rev-vdW-DF2 run on MnNi2SnS6 [Cm] finished: shortest distance from S to its first shell of neighbours = 2.073 Å, longest distance from S to its first shell of neighbours = 2.566 Å
DFT (PBE) run on LaPd3Se4 [Pm-3n], +1.5% biaxial strain parallel to (110) finished: density = 7.021 g/cm³, mean distance to the nearest neighbour = 2.594 Å, shortest distance from Se to its first shell of neighbours = 2.522 Å, longest distance from Se to its first shell of neighbours = 2.534 Å, strain normal to the (110) plane = -1.725 %
PBE+D2 run on CoNiSi4 [P4/mmm], -2.25% [100] uniaxial strain finished: density of states within about 0.2 eV of the Fermi level = 0.199 states/eV per atom
HSEsol run on AuInBr4 [C2/m] finished: calculated band gap = 1.48 eV
MACE-MPA-0 (machine-learned potential) run on NdTiO2S [P4/mmm] finished: lowest optical phonon at the zone centre (negative if imaginary) = -187.0 cm⁻¹
MACE-MPA-0 (machine-learned potential) run on Al2B3As5 [R3m] finished: volume = 17.6 Å³/atom
DFT (PBE) run on SmCo4Sb12 [Im-3] finished: formation energy = -0.23 eV/atom
DFT (PBE) run on LaVO3 [Pnma], spins ferromagnetic finished: density of states within about 0.4 eV of the Fermi level = 0.493 states/eV per atom, spin polarisation near the Fermi level = 96.85 %
DFT (r2SCAN) run on ordered PbGe0.5Sn0.5 [P3m1], 3 GPa finished: lattice constant a = 4.452 Å, lattice constant c = 15.26 Å, density = 7.681 g/cm³, mean distance to the nearest neighbour = 2.746 Å, shortest distance from Pb to its first shell of neighbours = 2.707 Å, longest distance from Pb to its first shell of neighbours = 2.910 Å
DFT (PBEsol) run on MgHgBe3S5 [R3m] finished: density = 3.864 g/cm³, mean distance to the nearest neighbour = 2.161 Å, lattice constant a = 3.640 Å, lattice constant c = 46.31 Å, mean distance from the Be site to its 4 nearest neighbours = 2.165 Å
DFT (PBEsol) run on RuNi3GeSi3 [Pm] finished: volume = 12.5 Å³/atom
DFT (PBE) run on K2OsCl4Br2 [Imm2], 0.5 GPa finished: density of states within about 0.2 eV of the Fermi level = 0.584 states/eV per atom, spin polarisation near the Fermi level = -99.76 %, largest spin moment on one atom = 1.408 μB